Within r2SCAN+rVV10, Ga15NbSe40 (P1) is found to have a volume of 26 A^3/atom.
The (213) surface of Nb6OsPd (I4/mmm) was studied in DFT-r2SCAN, where its surface formation energy equals 2.5 J/m².
Within r2SCAN+rVV10, the (0 3 1) face of HfSnO3 (Amm2) is found to have a surface formation energy of 1.2 J/m².
La7GaNb24O72 (Cm) was studied in DFT-HSE06, where its calculated energy band gap equals 3.4 eV.
Within DFT-HSE06, CuPdS2 (P42/mmc) is found to have a calculated energy band gap of 0.0 eV.
Ba16BiAl31O64 (P1) was studied in DFT-r2SCAN, where its net magnetic moment μ equals 0.0 Bohr magnetons per atom.
Interstitial Cl in Al2Ge2O7 (C2/c) was studied in the study of a defect (r2SCAN, against HSE06's band edges), where its formation energy of the defect with the Fermi level at mid-gap, under growth conditions that favour it equals 3.12 eV and its midgap interstitial formation energy E_form relative to the elemental phase equals 1.92 eV.
Within DFT-r2SCAN, Zr3MoN6 (Cmc21) is found to have a bulk modulus B of 189 GPa.
AgMgF3 (R-3c) was studied in DFT-r2SCAN, where its net magnetic moment μ equals 0.0 Bohr magnetons per atom.
Bi2Zr4O11 (C2/c) was studied in r2SCAN, without spin-orbit coupling, at 300 K, where its electron effective mass for density of states calculations equals 0.83 mₑ and its hole density-of-states effective mass equals 6.00 mₑ.
Helium at an interstitial site in HfTi2N4 (Cmcm) was studied in DFT-r2SCAN (remark: in a cell of 28 atoms), where its binding energy for single-He insertion equals -3.01 eV and its effective volume of one added helium atom equals 9.1 Å³.
FeCo4Al (C2/m) was studied in r2SCAN+rVV10, where its bulk modulus B equals 185 GPa.